DFT results

* Ti4NiCu3Al4 (space group Pm): DFT (PBE) minimum first-shell distance around Cu 2.405 Å, longest Cu–neighbour distance in the first coordination sphere 2.917 Å
* Hf4CoCu (space group C2/m): DFT (PBE) minimum first-shell distance around Cu 2.811 Å, longest Cu–neighbour distance in the first coordination sphere 3.192 Å
* NiCuAl2 (space group P2/m): DFT (PBEsol) minimum first-shell distance around Cu 2.525 Å, longest Cu–neighbour distance in the first coordination sphere 2.710 Å
* RuCo2Cu (space group Cm), under biaxial strain of +1.5% in the (100) plane: DFT (PBE) (remark: doubtful) minimum first-shell distance around Cu 2.555 Å, longest Cu–neighbour distance in the first coordination sphere 2.653 Å, relative change in the (100) interplanar spacing -0.916 %
* Ag9CuIn2Sn4 (space group Cm): DFT (PBEsol) minimum first-shell distance around Cu 2.781 Å